Calculated properties

| crystal | space group | system | method | remark | result |
|---|---|---|---|---|---|
| m-HfO2 | - | Os_Hf, net spin moment: 1 μB for charge +3, 2 μB for charge +2 | r2SCAN | the host itself traps this carrier about as well; this method missed its lab check | charge-state transition level (+2/+3) referenced to the VBM 0.01 eV; charge-state transition level (+2/+3) under the CBM 4.57 eV |
| monoclinic ZrO2 | - | As_Zr, minimum-energy configuration at every charge state | DD-r2SCAN | not checked against measurements | charge-state transition level (-1/+1) referenced to the VBM 2.79 eV; pressure dependence of the (+1/-1) level above E_V, d(E_T − E_V)/dP 38 meV/GPa; linear pressure coefficient of E_CBM − ε(+1/-1) -36 meV/GPa |
| GaAl7N8 | Cm | Cr on Al's site, an ordered alloy, on the 4b site with 4 N neighbours at a mean 1.89 Å | HSE06 | less sure for a partly filled d or f shell; a charge may not be stable; the host's gap may be too narrow; this method missed its lab check | charge-state transition level (+1/+2) referenced to the VBM 0.10 eV; charge-state transition level (+1/+2) under the CBM 5.13 eV; charge-state transition level (-2/-1) referenced to the VBM 5.06 eV; charge-state transition level (-2/-1) under the CBM 0.17 eV |
| wurtzite CdSe | P63mc | P_Cd | HSE06 + a hydrogenic model with r2SCAN's band mass | spin-orbit coupling matters here, and is left out | charge-state transition level (0/+1) referenced to the VBM 1.57 eV; charge-state transition level (0/+1) under the CBM 0.02 eV |
| beta-Si3N4 | - | S_N, Wyckoff position 2c, coordinated by 3 Si at an average distance of 1.73 Å | r2SCAN with HSE06 band edges | the host's gap may be too narrow; this method missed its lab check | charge-state transition level (-1/+1) referenced to the VBM 3.96 eV; charge-state transition level (-1/+1) under the CBM 1.81 eV |
| OH substituting for Se in freestanding monolayer 2H-MoSe2 | - | - | dielectric-dependent range-separated hybrid r2SCAN | such values missed their lab check | charge-state transition level (0/+1) referenced to the VBM 1.54 eV; charge-state transition level (0/+1) under the CBM 0.89 eV; (+1/0) charge transition level relative to the vacuum level -4.44 eV |
| freestanding 2H-phase MoS2 monolayer with one S atom replaced by Mo under 2% in-plane biaxial tension | - | - | dielectric-dependent range-separated hybrid r2SCAN | such values missed their lab check | charge-state transition level (0/+1) referenced to the VBM 0.59 eV; charge-state transition level (0/+1) under the CBM 1.64 eV; (+1/0) charge transition level relative to the vacuum level -5.91 eV; charge-state transition level (-1/0) referenced to the VBM 1.59 eV; charge-state transition level (-1/0) under the CBM 0.65 eV; (0/-1) charge transition level relative to the vacuum level -4.91 eV |
| P substituting for Se in free-standing monolayer 1T-SnSe2 | - | - | HSE06 | one charge is never the lowest in HSE06 (negative U); such values missed their lab check | charge-state transition level (-1/0) referenced to the VBM 0.83 eV; charge-state transition level (-1/0) under the CBM 0.70 eV; (0/-1) charge transition level relative to the vacuum level -5.75 eV |